Relaxed structures from a DFT study of AlH(acac) adsorbed on Al/Ru-terminated RuAl(110)

They can include metastable forms and reference structures, such as a clean host or a free molecule. Learned potentials proposed many of the starting structures, and made any amorphous part.

A slab (Al33C5H8O2Ru32), relaxed in rev-vdW-DF2 with the first 32 atoms held:
80
Lattice="10.3674 0 0 -3.4558 9.7744 0 0 0 25" pbc="T T F"
Ru 0.864 1.222 6
Al 3.456 1.222 6
Ru 6.048 1.222 6
Al 8.639 1.222 6
Al 0 3.665 6
Ru 2.592 3.665 6
Al 5.184 3.665 6
Ru 7.776 3.665 6
Ru -0.864 6.109 6
Al 1.728 6.109 6
Ru 4.32 6.109 6
Al 6.912 6.109 6
Al -1.728 8.553 6
Ru 0.864 8.553 6
Al 3.456 8.553 6
Ru 6.048 8.553 6
Al 0 0 8.116
Ru 2.592 0 8.116
Al 5.184 0 8.116
Ru 7.776 0 8.116
Ru -0.864 2.444 8.116
Al 1.728 2.444 8.116
Ru 4.32 2.444 8.116
Al 6.912 2.444 8.116
Al -1.728 4.887 8.116
Ru 0.864 4.887 8.116
Al 3.456 4.887 8.116
Ru 6.048 4.887 8.116
Ru -2.592 7.331 8.116
Al 0 7.331 8.116
Ru 2.592 7.331 8.116
Al 5.184 7.331 8.116
Ru 0.861 1.222 10.217
Al 3.461 1.224 10.203
Ru 6.056 1.211 10.214
Al 8.643 1.226 10.219
Al -0.003 3.66 10.246
Ru 2.594 3.669 10.209
Al 5.188 3.654 10.219
Ru 7.779 3.663 10.219
Ru -0.861 6.111 10.21
Al 1.74 6.125 10.176
Ru 4.327 6.101 10.209
Al 6.913 6.115 10.203
Al 3.446 8.539 10.22
Al -1.739 8.552 10.218
Ru 0.855 8.555 10.209
Ru 6.036 8.556 10.215
Ru 2.611 0.014 12.294
Ru 4.323 2.408 12.306
Al 1.72 2.457 12.294
Al -1.705 4.882 12.302
Ru 0.913 4.949 12.32
Al 3.497 4.852 12.347
Ru 6.059 4.909 12.294
Ru 2.55 7.269 12.311
Al 5.145 7.336 12.345
Ru 7.744 7.32 12.306
Al -0.044 7.354 12.348
Al 1.748 9.738 12.345
Ru 4.312 9.761 12.294
Al 6.902 2.456 12.357
Al -3.439 9.769 12.356
Ru 9.471 2.397 12.457
H 9.286 2.141 14.122
Al 0.039 3.665 14.312
O 1.358 3.132 15.476
O -0.766 4.758 15.547
H 3.934 3.641 15.993
H -0.914 7.359 16.17
C 1.87 3.93 16.359
C -0.089 5.428 16.427
C 3.233 3.556 16.843
C 1.213 5.081 16.819
C -0.783 6.627 16.986
H 3.242 2.501 17.151
H -1.792 6.348 17.32
H 1.717 5.707 17.552
H 3.579 4.196 17.663
H -0.228 7.094 17.806

A slab (Al33C5H8O2Ru32), relaxed in rev-vdW-DF2 with the first 32 atoms held:
80
Lattice="10.3674 0 0 -3.4558 9.7744 0 0 0 25" pbc="T T F"
Ru 0.864 1.222 6
Al 3.456 1.222 6
Ru 6.048 1.222 6
Al 8.639 1.222 6
Al 0 3.665 6
Ru 2.592 3.665 6
Al 5.184 3.665 6
Ru 7.776 3.665 6
Ru -0.864 6.109 6
Al 1.728 6.109 6
Ru 4.32 6.109 6
Al 6.912 6.109 6
Al -1.728 8.553 6
Ru 0.864 8.553 6
Al 3.456 8.553 6
Ru 6.048 8.553 6
Al 0 0 8.116
Ru 2.592 0 8.116
Al 5.184 0 8.116
Ru 7.776 0 8.116
Ru -0.864 2.444 8.116
Al 1.728 2.444 8.116
Ru 4.32 2.444 8.116
Al 6.912 2.444 8.116
Al -1.728 4.887 8.116
Ru 0.864 4.887 8.116
Al 3.456 4.887 8.116
Ru 6.048 4.887 8.116
Ru -2.592 7.331 8.116
Al 0 7.331 8.116
Ru 2.592 7.331 8.116
Al 5.184 7.331 8.116
Ru 0.862 1.217 10.208
Al 3.461 1.228 10.245
Ru 6.045 1.224 10.22
Al 8.636 1.233 10.218
Al -0.005 3.662 10.203
Ru 2.595 3.665 10.217
Al 5.18 3.66 10.219
Ru 7.767 3.676 10.214
Ru -0.854 6.105 10.209
Al 1.739 6.11 10.218
Ru 4.332 6.105 10.215
Al 6.922 6.123 10.22
Al -1.74 8.535 10.175
Al 3.454 8.546 10.204
Ru 0.861 8.55 10.21
Ru 6.04 8.561 10.208
Al 5.162 0.004 12.302
Al 10.327 0.034 12.345
Al 1.736 2.429 12.292
Ru -0.867 2.478 12.306
Ru 0.845 4.872 12.293
Ru 6.057 4.9 12.293
Al 8.621 4.923 12.345
Al 0.044 7.307 12.345
Ru 2.624 7.341 12.306
Al 5.223 7.325 12.345
Ru -2.55 7.391 12.312
Ru -0.913 9.711 12.314
Ru 4.309 9.752 12.294
Al 6.922 2.431 12.358
Al 3.441 4.891 12.357
Ru 4.352 2.488 12.459
H 4.53 2.74 14.127
Al 3.413 1.218 14.31
O 4.191 0.104 15.543
O 2.076 1.741 15.458
H 9.846 1.185 15.865
H 0.822 7.244 16.082
C 1.53 0.915 16.294
C 0.026 9.182 16.376
C 0.151 1.274 16.738
C -1.287 9.52 16.734
C 0.695 7.959 16.914
H 0.122 2.329 17.048
H 1.705 8.213 17.267
H -1.818 8.87 17.427
H -0.217 0.629 17.544
H 0.12 7.482 17.716

A slab (Al33C5H8O2Ru32), relaxed in rev-vdW-DF2 with the first 32 atoms held:
80
Lattice="10.3674 0 0 -3.4558 9.7744 0 0 0 25" pbc="T T F"
Ru 0.864 1.222 6
Al 3.456 1.222 6
Ru 6.048 1.222 6
Al 8.639 1.222 6
Al 0 3.665 6
Ru 2.592 3.665 6
Al 5.184 3.665 6
Ru 7.776 3.665 6
Ru -0.864 6.109 6
Al 1.728 6.109 6
Ru 4.32 6.109 6
Al 6.912 6.109 6
Al -1.728 8.553 6
Ru 0.864 8.553 6
Al 3.456 8.553 6
Ru 6.048 8.553 6
Al 0 0 8.116
Ru 2.592 0 8.116
Al 5.184 0 8.116
Ru 7.776 0 8.116
Ru -0.864 2.444 8.116
Al 1.728 2.444 8.116
Ru 4.32 2.444 8.116
Al 6.912 2.444 8.116
Al -1.728 4.887 8.116
Ru 0.864 4.887 8.116
Al 3.456 4.887 8.116
Ru 6.048 4.887 8.116
Ru -2.592 7.331 8.116
Al 0 7.331 8.116
Ru 2.592 7.331 8.116
Al 5.184 7.331 8.116
Ru 0.863 1.218 10.21
Al 3.461 1.228 10.245
Ru 6.046 1.225 10.217
Al 8.637 1.233 10.218
Al -0.006 3.662 10.204
Ru 2.594 3.663 10.22
Al 5.18 3.66 10.219
Ru 7.767 3.676 10.215
Ru -0.854 6.105 10.209
Al 1.74 6.109 10.218
Ru 4.332 6.105 10.214
Al 6.922 6.123 10.22
Al -1.74 8.535 10.175
Ru 0.86 8.549 10.208
Al 3.454 8.546 10.203
Ru 6.041 8.561 10.209
Al 5.169 0.002 12.291
Al 10.331 0.033 12.346
Al 1.74 2.424 12.303
Ru -0.864 2.477 12.306
Ru 0.848 4.869 12.294
Ru 6.058 4.899 12.293
Al 8.622 4.922 12.345
Al 0.046 7.303 12.345
Ru 2.625 7.339 12.306
Al 5.224 7.324 12.345
Ru -2.548 7.39 12.312
Ru -0.907 9.707 12.315
Ru 4.312 9.751 12.293
Al 6.921 2.43 12.357
Al 3.442 4.893 12.358
Ru 4.351 2.489 12.459
H 4.531 2.741 14.127
Al 3.471 1.178 14.31
O 4.422 0.092 15.449
O 2.171 1.534 15.555
H 1.315 7.231 15.851
H 10.035 0.744 16.128
C 0.38 9.075 16.291
C 1.763 0.635 16.395
C 1.185 7.895 16.725
C -0.931 9.285 16.747
C 0.394 0.858 16.951
H 2.192 8.22 17.023
H 0.303 1.894 17.309
H -1.357 8.569 17.446
H 0.709 7.333 17.537
H 0.144 0.156 17.754

A slab (Al33C5H8O2Ru32), relaxed in rev-vdW-DF2 with the first 32 atoms held:
80
Lattice="10.3674 0 0 -3.4558 9.7744 0 0 0 25" pbc="T T F"
Ru 0.864 1.222 6
Al 3.456 1.222 6
Ru 6.048 1.222 6
Al 8.639 1.222 6
Al 0 3.665 6
Ru 2.592 3.665 6
Al 5.184 3.665 6
Ru 7.776 3.665 6
Ru -0.864 6.109 6
Al 1.728 6.109 6
Ru 4.32 6.109 6
Al 6.912 6.109 6
Al -1.728 8.553 6
Ru 0.864 8.553 6
Al 3.456 8.553 6
Ru 6.048 8.553 6
Al 0 0 8.116
Ru 2.592 0 8.116
Al 5.184 0 8.116
Ru 7.776 0 8.116
Ru -0.864 2.444 8.116
Al 1.728 2.444 8.116
Ru 4.32 2.444 8.116
Al 6.912 2.444 8.116
Al -1.728 4.887 8.116
Ru 0.864 4.887 8.116
Al 3.456 4.887 8.116
Ru 6.048 4.887 8.116
Ru -2.592 7.331 8.116
Al 0 7.331 8.116
Ru 2.592 7.331 8.116
Al 5.184 7.331 8.116
Ru 0.866 1.226 10.208
Al 3.46 1.211 10.218
Ru 6.051 1.22 10.22
Al 8.635 1.215 10.245
Al 0.013 3.683 10.175
Ru 2.599 3.657 10.208
Al 5.185 3.672 10.204
Ru 7.779 3.667 10.21
Ru -0.874 6.113 10.209
Al 1.718 6.095 10.22
Ru 4.307 6.113 10.215
Al 6.9 6.108 10.218
Ru 0.872 8.542 10.214
Al -1.722 8.556 10.203
Al 3.459 8.558 10.219
Ru 6.044 8.553 10.217
Al 10.361 0.012 12.291
Al 1.77 2.409 12.345
Al 6.935 2.438 12.303
Ru -0.813 2.506 12.314
Ru 4.332 2.465 12.294
Ru 0.823 4.826 12.312
Al 3.418 4.892 12.345
Ru 6.017 4.876 12.306
Al 8.597 4.91 12.346
Ru -2.572 7.345 12.293
Al 0.02 7.294 12.345
Ru 2.584 7.317 12.293
Ru -0.86 9.739 12.306
Al 5.174 0.011 12.358
Al 5.2 7.326 12.356
Ru 4.287 9.73 12.458
H 4.11 9.476 14.127
Al 8.691 1.217 14.309
O 10.034 0.671 15.44
O 7.938 2.329 15.558
H 2.276 1.206 15.822
H 7.88 4.958 16.124
C 0.23 1.485 16.277
C 8.662 3.011 16.391
C 1.612 1.109 16.701
C -0.391 2.657 16.733
C 8.01 4.234 16.948
H 1.636 0.05 16.994
H 7.001 3.985 17.308
H 0.153 3.296 17.425
H 1.993 1.74 17.511
H 8.596 4.699 17.748

A slab (Al33C5H8O2Ru32), relaxed in rev-vdW-DF2 with the first 32 atoms held:
80
Lattice="10.3674 0 0 -3.4558 9.7744 0 0 0 25" pbc="T T F"
Ru 0.864 1.222 6
Al 3.456 1.222 6
Ru 6.048 1.222 6
Al 8.639 1.222 6
Al 0 3.665 6
Ru 2.592 3.665 6
Al 5.184 3.665 6
Ru 7.776 3.665 6
Ru -0.864 6.109 6
Al 1.728 6.109 6
Ru 4.32 6.109 6
Al 6.912 6.109 6
Al -1.728 8.553 6
Ru 0.864 8.553 6
Al 3.456 8.553 6
Ru 6.048 8.553 6
Al 0 0 8.116
Ru 2.592 0 8.116
Al 5.184 0 8.116
Ru 7.776 0 8.116
Ru -0.864 2.444 8.116
Al 1.728 2.444 8.116
Ru 4.32 2.444 8.116
Al 6.912 2.444 8.116
Al -1.728 4.887 8.116
Ru 0.864 4.887 8.116
Al 3.456 4.887 8.116
Ru 6.048 4.887 8.116
Ru -2.592 7.331 8.116
Al 0 7.331 8.116
Ru 2.592 7.331 8.116
Al 5.184 7.331 8.116
Ru 0.865 1.226 10.209
Al 3.459 1.21 10.218
Ru 6.049 1.219 10.218
Al 8.635 1.215 10.245
Al 0.013 3.683 10.175
Ru 2.599 3.657 10.208
Al 5.185 3.672 10.203
Ru 7.779 3.668 10.208
Ru -0.874 6.113 10.208
Al 1.718 6.095 10.22
Ru 4.307 6.113 10.214
Al 6.9 6.109 10.218
Ru 0.872 8.542 10.215
Al -1.722 8.556 10.204
Al 3.46 8.558 10.219
Ru 6.045 8.554 10.22
Al 10.356 0.019 12.301
Al 1.766 2.41 12.345
Al 6.928 2.441 12.293
Ru -0.82 2.511 12.313
Ru 4.328 2.466 12.293
Ru 0.821 4.827 12.312
Al 3.416 4.893 12.345
Ru 6.014 4.878 12.306
Al 8.594 4.914 12.345
Ru -2.575 7.349 12.294
Al 0.018 7.296 12.345
Ru 2.582 7.318 12.293
Ru -0.863 9.741 12.306
Al 5.175 0.013 12.357
Al 5.198 7.325 12.358
Ru 4.289 9.729 12.46
H 4.111 9.478 14.128
Al 8.634 1.26 14.31
O 9.947 0.889 15.537
O 7.708 2.352 15.462
H 7.391 4.992 15.866
H 2.1 1.667 16.061
C 8.315 3.139 16.294
C 0.011 1.788 16.367
C -0.736 2.92 16.727
C 7.527 4.327 16.739
C 1.388 1.557 16.898
H 6.521 4.011 17.05
H 1.48 0.521 17.254
H -0.291 3.635 17.417
H 8.018 4.885 17.544
H 1.655 2.26 17.695
